monoclinic HfO2 (P21/c), Ti on Hf's site next to a vacancy of O, in its lowest form at each charge by r²SCAN (remark: not checked against measurements) => lowest principal value of the elastic dipole (positive if it expands the crystal) (charge +2, Fermi level at the valence band top) -13.6 eV, middle principal value of the elastic dipole (positive if it expands the crystal) (charge +2, Fermi level at the valence band top) -4.6 eV, highest principal value of the elastic dipole (positive if it expands the crystal) (charge +2, Fermi level at the valence band top) -0.2 eV
monoclinic ZrO<sub>2</sub>, complex formed by calcium replacing zirconium and titanium replacing zirconium (CaZr–TiZr), lowest-energy configuration for each charge state by r²SCAN (remark: not checked against measurements) => lowest principal value of the elastic dipole (positive if it expands the crystal) (charge -2, Fermi level at the valence band top) -1.5 eV, middle principal value of the elastic dipole (positive if it expands the crystal) (charge -2, Fermi level at the valence band top) 3.7 eV, highest principal value of the elastic dipole (positive if it expands the crystal) (charge -2, Fermi level at the valence band top) 12.3 eV